Calculated properties

Compound; Case; Functional; Remark; Result
electron-impact dissociative attachment of IrH₂Cl gas forming IrHCl and H⁻; -; ωB97M-V//ωB97X-D3(BJ); not checked against measurements; thermochemical threshold energy at 0 K 2.27 eV
the reaction NH2* + O* → NH* + OH* on TiN(100); -; non-spin-polarized r²SCAN+rVV10//rev-vdW-DF2; "the same calculation in rev-vdW-DF2 missed its lab check; these minima needn't be the lowest"; "forward barrier from the local minimum just before the transition state 0.666 eV; reverse barrier from the local minimum just after the transition state 0.112 eV"
AlHCl adsorbed on the Al/Ni termination of NiAl(110); -; r²SCAN+rVV10//rev-vdW-DF2; the same calculation in rev-vdW-DF2 missed its lab check; formation energy (against Al(s) and HCl(g)) -2.35 eV
a-InGaZnO₄; "H atom (neighbours Zn at 1.85 Å (which has 4 O); nearest O at 2.37 and 2.59 Å) with the most spin in its sphere at interstitial H (charge 0; as H on metal; nearest metals Zn at 1.9 Å, In at 2.7 Å, Ga at 2.9 Å, Ga at 3.2 Å and In at 3.2 Å)"; DFT-r2SCAN; "a learned potential made the glass; the structure isn't a minimum in HSE06; this form is never the stable one in HSE06"; net s spin on the atom (in its PAW sphere) 0.288 electrons
amorphous HfO₂ surface bearing 6.7 OH groups per nm²; "HfCl4 adsorbed on a full inhibitor layer of pyrrole (bound by pyrrole + OH* → C4H4N* + H2O; 3.3 per nm²), 1.19 nm² supercell"; rev-vdW-DF2//r²SCAN+rVV10; "not checked against measurements; one patch of a glass that a learned potential made"; molecular adsorption energy (negative if bound) -0.80 eV
SiH₃(NiPr₂) at bare θ-TaN(0001) with Ta termination; coverage 1.12 per nm², reacted: split into SiC6H16N (on Ta) and H (on Ta), 1 Si-H bond opened; vdW-DF2; "the same calculation in r2SCAN+rVV10 missed its lab check; the surface is metastable, as it has a lower form; other products may be lower"; reactive adsorption energy from the gas (negative if exothermic) -3.26 eV
isolated AlN(0001) slab of 10 cation planes built from the P6_3mc wurtzite phase; unpassivated; r²SCAN+rVV10; not checked against measurements; "mean bond length in cation layer 7 (counted from the polarization's positive face) 1.882 Å; mean bond length in cation layer 8 (counted from the polarization's positive face) 1.881 Å; mean bond length in cation layer 9 (counted from the polarization's positive face) 1.871 Å; mean bond length in cation layer 10 (counted from the polarization's positive face) 1.842 Å"
reaction SiCl2OCH(CH2N(CH3)2)(CH3)* → dmap* + SiCl2* on Ni/Si-terminated NiSi(010) (axes b < a < c); dmap: 1-dimethylamino-2-propoxide; harmonic transition-state theory on r²SCAN+rVV10//rev-vdW-DF2; "the same calculation in rev-vdW-DF2 missed its lab check on barriers; the surface itself rearranges"; "log10 of the forward rate constant in s⁻¹ (200 °C) 5.9; log10 of the forward rate constant in s⁻¹ (300 °C) 7.2; log10 of the forward rate constant in s⁻¹ (400 °C) 8.1"
an O vacancy near the interface of Al2O3 on GaN(0001); 3.6 Å into the amorphous Al2O3 from interface 1, the Ga face, (0001), of GaN against Al2O3, at a site bonded to 3 Al, Fermi level at the VBM of GaN, against O2 molecules; DFT-r2SCAN; "one site in one model; not checked against measurements"; "formation energy (charge +1) 4.40 eV; formation energy (charge 0) 6.52 eV"
HMe-amd adsorbed on Si-terminated CoSi2(111); HMe-amd: N,N'-dimethylacetamidine; rev-vdW-DF2; -; "zero-point energy change on adsorption 0.06 eV; net Bader charge on the adsorbate -0.09 e; work function change on adsorption (one adsorbate per 1.12 nm²) -1.77 eV; highest harmonic wavenumber of the adsorbate 3075 cm-1"
adsorbed cyclo[CH₂CH₂CH₂CH₂CH₂] on the Ru/Si-terminated CsCl-type RuSi(110) surface; -; r²SCAN+rVV10//rev-vdW-DF2; the same calculation in rev-vdW-DF2 missed its lab check on binding energies; "harmonic free energy of adsorption at 10 Pa (200 °C) 0.52 eV; harmonic free energy of adsorption at 10 Pa (300 °C) 0.77 eV; harmonic free energy of adsorption at 10 Pa (400 °C) 1.01 eV"
Si/V_C-graphene (one Si atom, single vacancy, free-standing sheet); -; RPBE-D3(0) on r²SCAN+rVV10 geometries; "r2SCAN+rVV10 missed the one such barrier measured; only between two bound sites, not for getting free; partly strain, at r2SCAN+rVV10's lattice constant"; barrier to pass through the sheet from where it lands 1.29 eV